Calculated properties

bare Mo(110) surface, C atom (bonded to 3 H and C; one of 3 alike) of intact adsorbed AlEt3, adsorption density 0.89 nm⁻² by r2SCAN on r2SCAN+rVV10 geometries (remark: at best metastable, as a reacted form is lower) -> atoms-in-molecules (AIM) charge on C in the ground state 0.00 e, QTAIM charge of C in the presence of the core hole, including the hole's charge -1.10 e, adsorbate Bader electron gain in the core-hole state (overstates charge transfer) 0.57
bare amorphous InGaZnO4, etch step PF3(g) → F (on 1 In and 1 Zn) + PF2 (on 1 O) (PF3 breaking its P-F bond), 1.16 nm² cell by transition-state theory on RPBE//r2SCAN+rVV10 (remark: not checked against measurements; one patch of a glass that a learned potential made) -> log₁₀[r(1 Torr, 25 °C)/s⁻¹] for reaction from the gas phase (r per free site) -12.2, log₁₀[r(1 Torr, 250 °C)/s⁻¹] for reaction from the gas phase (r per free site) -6.8, log₁₀[r(1 Torr, 600 °C)/s⁻¹] for reaction from the gas phase (r per free site) -3.6
α-cristobalite SiO2(101) with 4.9 single silanols per nm², N atom (in C9H24HfN3; bonded to 2 C and Hf; one of 3 alike) of the adsorbed product of the step O-H* + Hf(NEtMe)4 → O-Hf(NEtMe)3* + HNEtMe, coverage 0.61 per nm² by HSE06 ΔSCF on r2SCAN+rVV10 geometries (remark: not checked against measurements; the product may have lower forms) -> E_B(N 1s) − E_B(N 1s of N bonded to 2 C and one Hf in gaseous TEMAH) 0.17 eV
clean copper (100) surface, ordered monolayer of the amine C8H19N (R-NH2 → RNH2*, R = octyl), coverage 4.51 molecules nm⁻², 2 per surface cell by rev-vdW-DF2 (remark: not checked against measurements; not every molecule is bonded to the surface) -> reaction energy per molecule relative to the uncoated surface and gas-phase molecules (negative = favorable) -1.26 eV, energy change per unit area on reaction of the gas with the uncoated surface (negative if energy is released) -5.7 eV/nm²
YGa₂ (P6/mmm, no. 191), structure optimized with r2SCAN by DFT (PBEsol) (remark: the lattice has imaginary phonons at 295 K in one or more functionals) -> ⟨v_F⟩ 6.97 ×10⁵ m/s
2H-AlN, interstitial Ti atom (Tiᵢ) by r2SCAN with HSE06 band edges (remark: a lower state may be missing; an unsure finite-size correction; such peaks were too low in GaN) -> free-to-bound emission peak (radiative electron capture, initial q = +3) 2.52 eV
reaction Ru(Cp)* + O* → Ru(cyclo[CCHCHCHCH])* + OH* on Ru(0001) by optB88-vdW//rev-vdW-DF2 (remark: this method puts whole depositions too far uphill) -> reaction energy with each species adsorbed separately 0.71 eV
niobium-doped 2H-WSe₂ (P63/mmc) at a doping level of 3.2×10²⁰ atoms/cm³ (2% W-site substitution), bulk layered material, ordered neutral dopants, lattice constants fixed at pristine r2SCAN+rVV10 values, SOC neglected by TASK on r2SCAN+rVV10 geometries (remark: the same calculation in HSE06 missed its lab check) -> calculated doped-minus-undoped band gap difference using the host-like band edges -0.030 eV